Simulation summary

With DD-PBE0 on HSE06 geometries, we obtain for interstitial H next to interstitial H in 4H-SiC (space group P63mc) (4H polytype, charge -1, spin 1/2, about C1 symmetry, nucleus: C with 4 Si at 1.88 to 1.95 Å and 1 H at 2.10 Å, 2.1 Å from the atom with the most spin) (remark: this charge is never the stable one) an A<sub>iso</sub>(¹³C) of 22.5 MHz, a b(¹³C) (where A∥ = a + 2b) of 4.05 MHz and a spin density integrated over the atom's Voronoi cell of 0.038 electrons.